crystal  case  theory  remark  result
amorphous HfO2 surface with an OH density of 6.7 nm⁻²  MoO2Cl2 adsorbed, 1.19 nm² slab cell, gas phase at 10 Pa  transition-state theory on ωB97M-V//r2SCAN+rVV10  not checked against measurements; one patch of a glass that a learned potential made  common logarithm of the fraction of sites occupied by the intact molecule at equilibrium at 250 °C, disregarding reactions 0.0
NH2/NH-terminated amorphous Si3N4 (4.3 NH2/nm², 4.3 NH/nm²)  bis(ethylcyclopentadienyl)ruthenium adsorbed on a full inhibitor layer of butanoic acid (bound by nPrCOOH + NH2* → C4H7O2* + NH3; 4.3 per nm²), less one molecule per cell,, 1.16 nm² slab cell, gas phase at 10 Pa  transition-state theory on HSE06-D3(BJ)//r2SCAN+rVV10  not checked against measurements; one patch of a glass that a learned potential made; the slab has a lower form; with estimated vibrations  common logarithm of the fraction of sites occupied by the intact molecule at equilibrium at 250 °C, disregarding reactions -7.8
amorphous SiO2 surface with an OH density of 4.1 nm⁻²  diethylzinc adsorbed on a full inhibitor layer of (dimethylamino)trimethylsilane (bound by SiMe3(NMe2) + H* → SiC3H9* + C2H7N; 2.8 per nm²), less one molecule per cell,, 1.45 nm² slab cell, gas phase at 10 Pa  transition-state theory on r2SCAN+rVV10  not checked against measurements; one patch of a glass that a learned potential made; the slab has a lower form; with estimated vibrations  common logarithm of the fraction of sites occupied by the intact molecule at equilibrium at 250 °C, disregarding reactions -6.2
amorphous Al2O3 surface with an OH density of 7.2 nm⁻²  Mo(CO)6 adsorbed on a full inhibitor layer of (dimethylamino)dimethyl(octyl)silane (bound by SiMe2(nOct)(NMe2) + H* → SiC10H23* + C2H7N; 2.7 per nm²), 1.11 nm² slab cell, gas phase at 10 Pa  transition-state theory on r2SCAN+rVV10  not checked against measurements; one patch of a glass that a learned potential made; the slab has a lower form; with estimated vibrations  common logarithm of the fraction of sites occupied by the intact molecule at equilibrium at 250 °C, disregarding reactions -6.4
amorphous WO3 with 4.1 × 10¹⁴ OH/cm² (model of W native oxide)  MoCl5 adsorbed on a full inhibitor layer of bis(dimethylamino)dimethylsilane (bound by SiMe2(NMe2)2 + 2 H* → SiC4H13N* + C2H7N; 2.0 per nm²), 1.46 nm² slab cell, gas phase at 10 Pa  transition-state theory on optB88-vdW//r2SCAN+rVV10  not checked against measurements; one patch of a glass that a learned potential made; other bonds change too; with estimated vibrations  common logarithm of the fraction of sites occupied by the intact molecule at equilibrium at 400 °C, disregarding reactions -7.2
clean Mo(110)  H2 adsorbed on a full inhibitor layer of 1,3-dimethylimidazol-2-ylidene (bound by IMe → C5H7N2* + ½ H2; 2.6 per nm²), 1.54 nm² slab cell, gas phase at 10 Pa  transition-state theory on optB88-vdW//r2SCAN+rVV10  r2SCAN+rVV10 missed its lab check on layers' densities and losses  common logarithm of the fraction of sites occupied by the intact molecule at equilibrium at 250 °C, disregarding reactions -7.3
Cu2O(100) with 5.6 bridging OH per nm² (a model of copper's native oxide), carrying the product of O-H* + MoCl5 → O-MoCl4* + HCl  H2 adsorbed, 1.43 nm² slab cell, gas phase at 10 Pa  transition-state theory on HSE06-D3(BJ)//r2SCAN+rVV10  not checked against measurements; its electronic state is in doubt  common logarithm of the fraction of sites occupied by the intact molecule at equilibrium at 250 °C, disregarding reactions -9.0
bare Ru(0001)  (cyclopentadienyl)tris(dimethylamido)hafnium adsorbed on a full inhibitor layer of butylphosphonic acid (bound by BuPO3H2 → PC4H10O3* + ½ H2; 5.7 per nm²), less one molecule per cell,, 1.57 nm² cell, gas at 10 Pa  transition-state theory on optB88-vdW//r2SCAN+rVV10  not checked against measurements; the reference layer relaxed to a lower form; with estimated vibrations  common logarithm of the fraction of sites occupied by the intact molecule at equilibrium at 250 °C, disregarding reactions -7.8